O-vacancy defect near the Hf0.5Zr0.5O2(100) (orthorhombic)/Al2O3 (amorphous) interface, 3.3 Å into orthorhombic Hf0.5Zr0.5O2 from interface 1, site bonded to 1 Hf + 2 Zr by HISS (remark: one site in one model; a metastable level in HSE06; the same calculation in HSE06 missed its lab check) → ε(0/-1) − E_VBM (orthorhombic Hf0.5Zr0.5O2) 5.96 eV, ε(-1/-2) − E_VBM (orthorhombic Hf0.5Zr0.5O2) 5.92 eV
an O vacancy with added 2 H near the interface of orthorhombic Hf0.5Zr0.5O2(100) on amorphous SiO2, 5.9 Å into the orthorhombic Hf0.5Zr0.5O2 from interface 1 by TASK (remark: one site in one model; the same calculation in HSE06 missed its lab check) → ε(+2/0) − E_VBM (orthorhombic Hf0.5Zr0.5O2) 2.86 eV, ε(0/-1) − E_VBM (orthorhombic Hf0.5Zr0.5O2) 4.48 eV, ε(-3/-4) − E_VBM (orthorhombic Hf0.5Zr0.5O2) 5.19 eV